HSE06 run on 3C-carborundum, cobalt interstitial defect, in the q = -1 charge state finished: on-site force constant of Co (in any direction) = 16.7 eV/Å²